{"compound": "pre-reaction complex of the gas-phase oxidative addition RhCl(CO) + SiH2Cl2 → RhH(SiHCl2)Cl(CO)", "system": "multiplicity = 3", "method": "ωB97X-D3(BJ)", "entropy relative to the separated reactants at 298 K and 1 bar [J/(mol K)]": -145.1, "r_Rh–Cl (extra reactant–reactant bond) [angstrom]": 2.76, "Mayer bond index of the additional Rh–Cl bond joining the two reactants": 0.22, "Hirshfeld partial charge summed over the first reactant's atoms [e]": -0.16, "Nα − Nβ on the first reactant fragment": 1.87}
{"compound": "the product complex of the gas-phase protolysis Ir(CH2CHCH2)(CO)3 + HI → IrI(CO)3 + CH3CHCH2", "system": "singlet", "method": "ωB97X-D3(BJ)", "entropy relative to the separated reactants at 298 K and 1 bar [J/(mol K)]": -143.8, "Hirshfeld partial charge summed over the first reactant's atoms [e]": 0.24}
{"compound": "reactant complex of the gas-phase reaction MoO2Br2 + SiF(OH)(OSiH3)2 → MoO2(OSiF(OSiH3)2)Br + HBr", "system": "singlet; second reactant: a molecular model of a silanol beside a fluoride; surface modeled: silica", "method": "ωB97X-D3(BJ)", "entropy relative to the separated reactants at 298 K and 1 bar [J/(mol K)]": -209.9, "Hirshfeld partial charge summed over the first reactant's atoms [e]": -0.01}
{"compound": "post-reaction complex in the gas-phase reaction of MoF6 with SiH(NH2)3 to give MoHF5 and SiF(NH2)3", "system": "singlet; second reactant: a molecular model of a hydride on nitride; surface modeled: silicon nitride", "method": "ωB97X-D3(BJ)", "entropy relative to the separated reactants at 298 K and 1 bar [J/(mol K)]": -167.3, "r_Mo–N (extra reactant–reactant bond) [angstrom]": 2.27, "Mayer bond index of the additional Mo–N bond joining the two reactants": 0.54, "Hirshfeld partial charge summed over the first reactant's atoms [e]": -0.41}
{"compound": "reactant complex of the gas-phase reaction Mo(MeCp)(CO)2(NO) + SiH(NH2)3 → MoH(CO)2(NO) + Si(NH2)3(cyclo[C(CH3)CHCHCHCH])", "system": "singlet; second reactant: a molecular model of a hydride on nitride; surface modeled: silicon nitride", "method": "ωB97X-D3(BJ)", "entropy relative to the separated reactants at 298 K and 1 bar [J/(mol K)]": -163.1, "Hirshfeld partial charge summed over the first reactant's atoms [e]": 0.02}
{"compound": "product complex of the gas-phase reaction Hf(CH3O)(MeCp)2(CH3) + SiH3OH → Hf(OSiH3)(MeCp)2(CH3) + CH3OH", "system": "singlet; second reactant: a molecular model of a lone silanol, in its smallest model; surface modeled: silica", "method": "ωB97X-D3(BJ)", "entropy relative to the separated reactants at 298 K and 1 bar [J/(mol K)]": -168.7, "Hirshfeld partial charge summed over the first reactant's atoms [e]": 0.16}
{"compound": "exit-channel complex of the gas-phase RhCl3 + Zn(C2H5)2 → Rh(C2H5)Cl2 + Zn(C2H5)Cl ligand exchange", "system": "spin-zero state", "method": "ωB97X-D3(BJ)", "remark": "a ground state's spin is unsure", "entropy relative to the separated reactants at 298 K and 1 bar [J/(mol K)]": -191.2}
{"compound": "reactant complex of the gas-phase abstraction Cu(iPr-amd) + H → Cu(CH3CH(CH3)NC(CH3)NC(CH3)CH3) + H2", "system": "doublet; iPr-amd: N,N'-diisopropylacetamidinate", "method": "ωB97X-D3(BJ)", "entropy relative to the separated reactants at 298 K and 1 bar [J/(mol K)]": -100.7, "r_Cu–H (extra reactant–reactant bond) [angstrom]": 1.51, "Mayer bond index of the additional Cu–H bond joining the two reactants": 0.89, "Hirshfeld partial charge summed over the first reactant's atoms [e]": 0.23, "Nα − Nβ on the first reactant fragment": 0.90}
{"compound": "entrance-channel complex of the gas-phase SiH3N(CH3)2 + Al(CH3)2Cl → SiH2ClN(CH3)2 + AlH(CH3)2 exchange reaction", "system": "spin-zero state", "method": "ωB97X-D3(BJ)", "entropy relative to the separated reactants at 298 K and 1 bar [J/(mol K)]": -201.0, "r_N–Al (extra reactant–reactant bond) [angstrom]": 2.04, "Mayer bond index of the additional N–Al bond joining the two reactants": 0.49, "Hirshfeld partial charge summed over the first reactant's atoms [e]": 0.29}
{"compound": "entrance-channel complex of the gas-phase ZrCl4 + SiH3 → ZrCl3 + SiH3Cl abstraction", "system": "doublet state", "method": "ωB97X-D3(BJ)", "entropy relative to the separated reactants at 298 K and 1 bar [J/(mol K)]": -133.3, "r_Zr–Si (extra reactant–reactant bond) [angstrom]": 3.01, "Mayer bond index of the additional Zr–Si bond joining the two reactants": 0.34, "Hirshfeld partial charge summed over the first reactant's atoms [e]": -0.09, "Nα − Nβ on the first reactant fragment": 0.37}
{"compound": "reactant complex of the gas-phase abstraction Si(CH3)3(N(CH3)2) + OH → Si(CH3)3(N(CH2)(CH3)) + H2O", "system": "doublet state", "method": "ωB97X-D3(BJ)", "entropy relative to the separated reactants at 298 K and 1 bar [J/(mol K)]": -127.9, "r_N–O (extra reactant–reactant bond) [angstrom]": 2.21, "Mayer bond index of the additional N–O bond joining the two reactants": 0.33, "Hirshfeld partial charge summed over the first reactant's atoms [e]": 0.16, "Nα − Nβ on the first reactant fragment": 0.31}
{"compound": "the reactant complex of the gas-phase ligand exchange SiH3N(CH3)2 + Al(CH3)3 → SiH3CH3 + Al(N(CH3)2)(CH3)2", "system": "singlet", "method": "ωB97X-D3(BJ)", "entropy relative to the separated reactants at 298 K and 1 bar [J/(mol K)]": -196.4, "Hirshfeld partial charge summed over the first reactant's atoms [e]": 0.31}
{"compound": "reactant complex (RC) of the protolysis TaI5(g) + CH3OH(g) → Ta(CH3O)I4(g) + HI(g)", "system": "spin-zero state", "method": "ωB97X-D3(BJ)", "entropy relative to the separated reactants at 298 K and 1 bar [J/(mol K)]": -151.6, "Hirshfeld partial charge summed over the first reactant's atoms [e]": -0.19}
{"compound": "the reactant complex of the gas-phase abstraction TaCl5 + CH3 → TaCl4 + CH3Cl", "system": "doublet", "method": "ωB97X-D3(BJ)", "entropy relative to the separated reactants at 298 K and 1 bar [J/(mol K)]": -124.9, "r_Ta–C (extra reactant–reactant bond) [angstrom]": 2.82, "Mayer bond index of the additional Ta–C bond joining the two reactants": 0.36, "Hirshfeld partial charge summed over the first reactant's atoms [e]": -0.12, "Nα − Nβ on the first reactant fragment": 0.22}
{"compound": "pre-reaction complex of the gas-phase oxidative addition RhCl(CO) + CH3OH → RhH(CH3O)Cl(CO)", "system": "multiplicity = 3", "method": "ωB97X-D3(BJ)", "entropy relative to the separated reactants at 298 K and 1 bar [J/(mol K)]": -126.5, "Hirshfeld partial charge summed over the first reactant's atoms [e]": -0.09, "Nα − Nβ on the first reactant fragment": 1.92}
{"compound": "complex formed by MoOF4 and Si(OH)(OSiH3)3 before they react in the gas phase to yield Mo(OSi(OSiH3)3)(OH)F4", "system": "singlet; second reactant: a molecular model of a lone silanol; surface modeled: silica", "method": "ωB97X-D3(BJ)", "entropy relative to the separated reactants at 298 K and 1 bar [J/(mol K)]": -194.9, "Hirshfeld partial charge summed over the first reactant's atoms [e]": -0.10}
{"compound": "the reactant complex of the gas-phase insertion RhCl3 + SiCl2 → Rh(SiCl3)Cl2", "system": "singlet", "method": "ωB97X-D3(BJ)", "remark": "a ground state's spin is unsure", "entropy relative to the separated reactants at 298 K and 1 bar [J/(mol K)]": -185.6}
{"compound": "the product complex of the gas-phase ligand exchange RhCl3 + Al(C2H5)3 → Rh(C2H5)Cl2 + Al(C2H5)2Cl", "system": "singlet", "method": "ωB97X-D3(BJ)", "remark": "a ground state's spin is unsure", "entropy relative to the separated reactants at 298 K and 1 bar [J/(mol K)]": -209.7}
{"compound": "the reactant complex of the gas-phase abstraction IrCl(CO)3 + H → Ir(CO)3 + HCl", "system": "doublet", "method": "ωB97X-D3(BJ)", "entropy relative to the separated reactants at 298 K and 1 bar [J/(mol K)]": -101.1, "r_Ir–H (extra reactant–reactant bond) [angstrom]": 1.60, "Mayer bond index of the additional Ir–H bond joining the two reactants": 0.81, "Hirshfeld partial charge summed over the first reactant's atoms [e]": 0.03, "Nα − Nβ on the first reactant fragment": 0.88}
{"compound": "pre-reaction adduct of MoO2Br2 with the OSiH2OSiH2 ring en route to MoO2(OSiH2OSiH2Br)Br in the gas phase", "system": "singlet; second reactant: a molecular model of a siloxane ring of two Si; surface modeled: silica", "method": "ωB97X-D3(BJ)", "entropy relative to the separated reactants at 298 K and 1 bar [J/(mol K)]": -161.8, "r_Br–Si (extra reactant–reactant bond) [angstrom]": 3.04, "Mayer bond index of the additional Br–Si bond joining the two reactants": 0.15, "Hirshfeld partial charge summed over the first reactant's atoms [e]": -0.02}
{"compound": "reactant complex of the gas-phase reaction HfCp2Cl2 + Si(OH)3(Si(OH)3) → Hf(Si(OH)3)Cp2Cl + SiCl(OH)3", "system": "singlet; second reactant: a molecular model of an oxygen vacancy, which is an Si-Si bond; surface modeled: silica", "method": "ωB97X-D3(BJ)", "entropy relative to the separated reactants at 298 K and 1 bar [J/(mol K)]": -206.9, "r_Hf–O (extra reactant–reactant bond) [angstrom]": 2.26, "Mayer bond index of the additional Hf–O bond joining the two reactants": 0.42, "Hirshfeld partial charge summed over the first reactant's atoms [e]": 0.00}
{"compound": "reactant complex of the gas-phase protolysis Rh(cod)Cp + HCOOH → Rh(HCOO)(cod) + CpH", "system": "singlet; cod: 1,5-cyclooctadiene", "method": "ωB97X-D3(BJ)", "entropy relative to the separated reactants at 298 K and 1 bar [J/(mol K)]": -164.5, "Hirshfeld partial charge summed over the first reactant's atoms [e]": 0.04}
{"compound": "entrance-channel complex of the gas-phase TiCl4 + CH3 → TiCl3 + CH3Cl abstraction", "system": "doublet state", "method": "ωB97X-D3(BJ)", "entropy relative to the separated reactants at 298 K and 1 bar [J/(mol K)]": -118.9, "r_Ti–C (extra reactant–reactant bond) [angstrom]": 2.90, "Mayer bond index of the additional Ti–C bond joining the two reactants": 0.22, "Hirshfeld partial charge summed over the first reactant's atoms [e]": -0.09, "Nα − Nβ on the first reactant fragment": 0.17}
{"compound": "product complex of the gas-phase reaction Hf(N(CH3)2)3Cp + Si(NH2)4 → Hf(NHSi(NH2)3)(N(CH3)2)2Cp + HN(CH3)2", "system": "singlet; second reactant: a molecular model of an amino group; surface modeled: silicon nitride", "method": "ωB97X-D3(BJ)", "entropy relative to the separated reactants at 298 K and 1 bar [J/(mol K)]": -212.4, "Hirshfeld partial charge summed over the first reactant's atoms [e]": 0.13}
{"compound": "reactant complex of the gas-phase oxidative addition RhCp(CO) + CH3CH2I → Rh(C2H5)CpI(CO)", "system": "spin-zero state", "method": "ωB97X-D3(BJ)", "entropy relative to the separated reactants at 298 K and 1 bar [J/(mol K)]": -172.2, "Hirshfeld partial charge summed over the first reactant's atoms [e]": -0.18}
{"compound": "reactant complex of the gas-phase reaction Si(CH3)2(N(CH3)2)2 + HOSiH2OSiH2OH → Si(CH3)2(N(CH3)2)(OSiH2OSiH2OH) + HN(CH3)2", "system": "singlet; path: proton relay through the neighboring OH; second reactant: a molecular model of a pair of neighbouring silanols; surface modeled: silica", "method": "ωB97X-D3(BJ)", "entropy relative to the separated reactants at 298 K and 1 bar [J/(mol K)]": -215.4, "Hirshfeld partial charge summed over the first reactant's atoms [e]": 0.24}
{"compound": "entrance-channel complex of the gas-phase AlF3 + SiCl3 → AlF2 + SiCl3F abstraction", "system": "doublet state", "method": "ωB97X-D3(BJ)", "entropy relative to the separated reactants at 298 K and 1 bar [J/(mol K)]": -142.9, "r_Al–Cl (extra reactant–reactant bond) [angstrom]": 2.38, "Mayer bond index of the additional Al–Cl bond joining the two reactants": 0.48, "Hirshfeld partial charge summed over the first reactant's atoms [e]": -0.27, "Nα − Nβ on the first reactant fragment": 0.05}
{"compound": "pre-reaction complex of the gas-phase oxidative addition RhCl(PF3)2 + CH3OH → RhH(CH3O)Cl(PF3)2", "system": "spin-zero state", "method": "ωB97X-D3(BJ)", "entropy relative to the separated reactants at 298 K and 1 bar [J/(mol K)]": -164.3, "Hirshfeld partial charge summed over the first reactant's atoms [e]": -0.17}
{"compound": "reactant complex of the gas-phase abstraction Pt(CH3)2(cod) + CH3 → Pt(cyclo[CH2CH2CHCHCH2CHCHCH])(CH3)2 + CH4", "system": "doublet; cod: 1,5-cyclooctadiene", "method": "ωB97X-D3(BJ)", "entropy relative to the separated reactants at 298 K and 1 bar [J/(mol K)]": -149.6, "r_Pt–C (extra reactant–reactant bond) [angstrom]": 2.18, "Mayer bond index of the additional Pt–C bond joining the two reactants": 0.84, "Hirshfeld partial charge summed over the first reactant's atoms [e]": 0.13, "Nα − Nβ on the first reactant fragment": 0.70}
{"compound": "intermediate of the gas-phase ligand exchange Pt(MeCp)(CH3)3 + AlH3 → PtH(CH3)3 + AlH2(MeCp)", "system": "singlet, both breaking and forming bonds present", "method": "ωB97X-D3(BJ)", "entropy relative to the separated reactants at 298 K and 1 bar [J/(mol K)]": -166.6, "r_Pt–Al (extra reactant–reactant bond) [angstrom]": 2.42, "Mayer bond index of the additional Pt–Al bond joining the two reactants": 0.52, "r_Pt–H (extra reactant–reactant bond) [angstrom]": 1.75, "Mayer bond index of the additional Pt–H bond joining the two reactants": 0.44, "Hirshfeld partial charge summed over the first reactant's atoms [e]": 0.01}
{"compound": "an intermediate of the gas-phase ligand exchange Co(acac)2 + BH3 → CoH(acac) + BH2OC(CH3)(CHC(CH3)(O))", "system": "quartet, with both the old and the new bonds; acac: acetylacetonate", "method": "ωB97X-D3(BJ)", "entropy relative to the separated reactants at 298 K and 1 bar [J/(mol K)]": -129.6, "r_Co–B (extra reactant–reactant bond) [angstrom]": 2.48, "Mayer bond index of the additional Co–B bond joining the two reactants": 0.20, "Hirshfeld partial charge summed over the first reactant's atoms [e]": 0.26, "Nα − Nβ on the first reactant fragment": 2.93}
{"compound": "reactant complex of the gas-phase insertion Si(CH3)3(N(CH3)2) + SiCl2 → CH3N(CH3)Si(CH3)2SiCl2CH3", "system": "spin-zero state", "method": "ωB97X-D3(BJ)", "entropy relative to the separated reactants at 298 K and 1 bar [J/(mol K)]": -202.7, "r_N–Si (extra reactant–reactant bond) [angstrom]": 2.05, "Mayer bond index of the additional N–Si bond joining the two reactants": 0.58, "Hirshfeld partial charge summed over the first reactant's atoms [e]": 0.31}